Calculated properties

| Crystal | System | Theory | Remark | Shortest bond length Ti-O [Å] | Longest bond length Ti-O [Å] | Bond length Ti-O (to the adsorbate) [Å] |
|---|---|---|---|---|---|---|
| hydroxylated anatase TiO2(001) surface (4.7 terminal OH/nm²) | surface Ti atom (bonded to 4 O, and to O of the adsorbate; 1.5 Å below the adsorbate-free surface's top heavy atom) beside reacted butanal (turned into C4H9O2 (with OH from the slab, on Ti)), coverage 0.78 per nm² | r2SCAN+rVV10 | the real surface's full reconstruction is left out; other products may be lower | 1.77 | 2.03 | 1.83 |